crystal	space group	functional	valence-band spin splitting [meV]	valence-band spin-splitting constant [eV Å]	SOC-induced conduction-band spin splitting [meV]	spin-splitting coefficient α for conduction electrons [eV Å]
AsBr2Ca4Sb	P2/m	r²SCAN+SOC	0.00	0.00	0.00	0.00